compound & system & functional & remark & BE(Hf 4f7/2) relative to E_vac of the surface prior to adsorption (single-line experimental calibration) [eV] \\
\hline
HfO2(-111) (monoclinic, hydroxylated, 2.3 terminal OH nm⁻² + 2.3 bridging OH nm⁻²) & surface Hf atom (bonded to 6 O and H, and to C of the adsorbate; 1.8 Å below the adsorbate-free surface's top heavy atom) beside intact adsorbed AlHMe2, adsorption density 0.76 nm⁻² & HSE06 ΔSCF on r²SCAN+rVV10 geometries & its lab check passed, but had no case like this; its calibration, in a metal, may not carry over; a bond of the surface opens; less sure for a transition metal in a compound & 21.42 \\